Calculated properties

DD-PBE0 on HSE06 geometries gives the (V_P + Sn_In) complex in InP (charge +1, spin 1/2, about Cs symmetry, nucleus: P with 3 In at 2.56 to 2.57 Å and 1 Sn at 2.61 Å, 4.91 Å from the atom with the most spin, mean of 2 alike) (remark: this charge is never the stable one; the isotropic part lacks core polarization) an isotropic hfcc a(³¹P) of 119 MHz and a dipolar ³¹P hyperfine coupling T (A∥ = A_iso + 2T) of 14.9 MHz. HSE06 predicts that Ta on Ga's site in zinc-blende GaP (F-43m) (charge 0, spin 1, about Td symmetry, nucleus: P with 3 Ga at 2.37 Å and 1 Ta at 2.42 Å, 2.42 Å from the atom with the most spin, mean of 4 alike) (remark: the isotropic part lacks core polarization) has an isotropic hfcc a(³¹P) of -54.1 MHz and a dipolar ³¹P hyperfine coupling T (A∥ = A_iso + 2T) of -1.73 MHz.